Calculated properties

an In vacancy with added H near the interface of amorphous HfO2 on amorphous In2O3 (0.8 Å into the amorphous In2O3 from interface 1) was studied in DFT-HSE06 (remark: one site in one model; the carrier is trapped on other atoms nearby; not checked against measurements), where its binding energy Eb referenced to an isolated H atom, positive for a bound state, with the defect charge unchanged at 0 equals 4.88 eV.
Zinc hopping between interstitial positions in zirconium (Zr) [P6_3/mmc] was studied in DFT-r2SCAN, where its magnetic moment of the zinc atom in the minimum-energy configuration equals 0 μB, its ΔV_rel (ground state) equals 18.6 Å³ and its shortest Zn-Zr distance in the lowest-energy state equals 2.52 Å.
A surface Cu atom (bonded to H and 9 Cu, and to Al of the adsorbate; 0.1 Å above the adsorbate-free surface's top heavy atom; one of 2 alike) beside intact adsorbed AlH3(NMe3) on clean (111) surface of copper (areal coverage of 1.14 per square nanometer) was studied in r²SCAN ΔSCF on r²SCAN+rVV10 geometries (remark: its lab check passed, but had no case like this; at best metastable, as a reacted form is lower), where its Cu 2p3/2 binding energy (referenced to the Fermi level, calibrated to one measured line) equals 933.25 eV, its EB(Cu 2p3/2) − EB(substrate Cu 2p3/2) equals 0.45 eV, its initial-state Cu 2p3/2 chemical shift referenced to the substrate signal equals 0.63 eV and its final-state contribution to the Cu 2p3/2 core-level shift relative to the substrate peak equals -0.18 eV.
A boron substitutional on silicon neighboring a phosphorus substitutional on silicon in disilicon dinitride oxide (Si2N2O) [Cmc2_1] (charge +1, spin 1/2, about C1 symmetry, nucleus: O with 2 Si at 1.61 to 1.65 Å, 2.69 Å from the atom with the most spin) was studied in PBEsol on HSE06 geometries (remark: not fully relaxed), where its ¹⁷O Fermi contact term equals -8.02 MHz, its axial component of the ¹⁷O hyperfine tensor, (A∥ − A_iso)/2 equals -4.62 MHz, its ¹⁷O CQ equals -4.83 MHz and its spin density integrated over the atom's Voronoi cell equals 0.027 electrons.
Within r²SCAN ΔSCF on r²SCAN+rVV10 geometries, an O atom (bonded to O and 2 Hf of the surface) of adsorbed atomic O on clean (001)-oriented monoclinic HfO2 surface (areal coverage of 0.95 per square nanometer) (remark: not checked against measurements; the surface is metastable, as it has a lower form; less sure, as electrons probably drifted into a level that the hole pulls down) is found to have an oxygen 1s core-electron binding energy shift (ΔCEBE) from O bonded to 2 H in gaseous H2O of -2.07 eV and a final-state component ΔE_final of the O 1s shift from O bonded to 2 H in H2O gas of -3.97 eV.
Within transition-state theory with Eckart tunneling on r²SCAN-D4//ωB97X-D3(BJ), the gas-phase protolysis Mo(CH2CHCH2)Cp(CO)2 + CH3CH(CH3)OH → Mo(CH3CH(CH3)O)Cp(CO)2 + CH3CHCH2 (remark: the same calculation in ωB97M-V missed its lab check on rates) is found to have a log10(k∞/cm³ molecule⁻¹ s⁻¹) at 100 °C of -24.4, a log10(k∞/cm³ molecule⁻¹ s⁻¹) at 200 °C of -22.6, a log10(k∞/cm³ molecule⁻¹ s⁻¹) at 300 °C of -21.4 and a log10(k∞/cm³ molecule⁻¹ s⁻¹) at 400 °C of -20.5.
Within DD-RSH-CAM, a rhenium substitutional on indium in ordered In0.125Al0.875N [Cm] (atomically ordered alloy) is found to have a zero-phonon energy for hole capture at a centre of charge +1 of 2.87 eV, a relaxation energy for hole capture in charge state +1 of 0.74 eV, a mean phonon energy ħω for hole capture at q = +1 of 79 meV, a lower limit of the Huang-Rhys parameter for hole capture at q = +1 of 9.4, a crossing-point barrier for nonradiative multiphonon hole capture by the center in charge state +1 of 1.52 eV and a peak emission energy Eem for hole capture at charge +1 (if radiative) of 2.12 eV.
the aqueous equilibrium [Sc(H2O)7]³⁺ + C6H5O7³⁻ ⇌ [Sc(C6H5O7)(H2O)4] + 3 H2O (ligand, in any protonation state: citrate) was studied in LC-ωPBE-D3(BJ)/SMD//B3LYP-D4 with no outer waters (remark: the same calculation in ωB97M-V/SMD missed its lab check; the method's mean absolute error on like measurements is 10.4 log units), where its log stability constant (log₁₀ K) at 25 °C equals 33.2.